We ran DFT (LDA) on YAlBN₃ (No. 156) (at the lattice parameters of InAlBN₃) and found that its calculated smallest direct gap is 2.367 eV.